crystal & system & method & remark & result \\
\hline
cubic indium oxide & substitutional Ge on the In site paired with substitutional Mg on the In site, charge +1, spin 1/2, on the In site with 6 O at a mean 2.18 Å and the In site with 6 O at a mean 2.19 Å, about C1 symmetry, nucleus: Mg with 6 O at 2.09 to 2.28 Å, part of the defect, 2.12 Å from the atom with the most spin & DD-PBE0 on HSE06 geometries & a lower, rearranged state exists & ²⁵Mg nuclear quadrupole coupling constant 5.84 MHz; net unpaired spin inside the atomic Voronoi polyhedron -0.007 electrons \\
magnesium oxide & substitutional Li on the Mg site, charge +1, spin 1, about Cs symmetry, nucleus: Mg with 6 O at 2.01 to 2.23 Å, 2.23 Å from the atom with the most spin, mean of 2 alike & HSE06 hybrid DFT & HSE06, which gave the structure, may spread the hole too far & ²⁵Mg nuclear quadrupole coupling constant 4.99 MHz; nuclear quadrupole coupling asymmetry η 0.10; net unpaired spin inside the atomic Voronoi polyhedron 0.003 electrons; Ns↑ − Ns↓ in the atom's PAW sphere -0.003 electrons; d-orbital spin population in the atom's PAW sphere 0.002 electrons \\
diamond (carbon) & Mg-vacancy complex, charge +1, spin 3/2, about C2h symmetry, nucleus: Mg with 6 C at 2.09 to 2.10 Å, part of the defect, 2.1 Å from the atom with the most spin & PBEsol on HSE06 geometries & a state with opposed spins is lower; the ground state is unsure; not a gapped ground state in this method & ²⁵Mg nuclear quadrupole coupling constant -23.9 MHz; net unpaired spin inside the atomic Voronoi polyhedron 0.158 electrons \\